{"compound": "InCuGeO₄", "space_group": "#82", "method": "MS-PBEl", "electronic DOS in a window of about ±0.2 eV centered on the Fermi energy [states/eV per atom]": 0.634}